- MnCl2(10-14) facet, top Mn atom (originally bonded to 5 Cl) carrying 2 CNCH3, surface area of 1.58 nm² per cell: r²SCAN+rVV10 (remark: a state may be metastable) atomic charge of Mn from Bader analysis 1.45 e, total ligand charge from Bader analysis 0.11 e, Δz of the Mn atom (positive outward) 0.32 Å, shortest manganese–surface bond length 2.44 Å, no. of Mn-surface bonds left 4
- ordered AlSb0.75As0.25 (P-43m, cubic), Mn_i center, alloy with an ordered atomic arrangement: r²SCAN+rVV10 Bader charge on Mn for defect charge state q = +2 0.84 e, Bader charge on Mn for defect charge state q = +1 0.55 e
- cubic AlP, Mn_i center: DFT (r2SCAN) Bader charge on Mn for defect charge state q = +2 0.91 e, Bader charge on Mn for defect charge state q = +1 0.67 e, Bader charge on Mn for defect charge state q = 0 0.45 e
- ordered ZnSe0.25S0.75 (P-43m, cubic), Mn_i center, alloy with an ordered atomic arrangement: DFT (r2SCAN) Bader charge on Mn for defect charge state q = +2 1.13 e, Bader charge on Mn for defect charge state q = +1 0.89 e, Bader charge on Mn for defect charge state q = 0 0.58 e, Bader charge on Mn for defect charge state q = -1 0.81 e